Calculated properties

Task: estimate the r²SCAN+rVV10 result for Pbam Ca₂SnO₄ (010) covered by P6̄2m Pd₂Si (0001).
Answer: shortest distance across 1.63 Å and interface dipole -0.461 eV

Task: estimate the DFT-r2SCAN result for Zn₆P₃N (P4₂/nmc, No. 137).
Answer: energy of formation -0.18 eV per atom

Q: What does DFT-r2SCAN give for Ga₄Ti₅O₁₆ (C2/m, No. 12)?
A: The density is 4.77 g/cm³, the energy above competing phases is 12 meV/atom and the cohesive energy is 6.03 eV/atom.

Task: estimate the r²SCAN+rVV10 with HSE06 band edges result for the Fm3̄m MgO (100)/F4̄3m LiZnN (100) heterojunction.
Answer: valence offset (film less substrate) -2.36 eV and conduction offset (film less substrate) 2.43 eV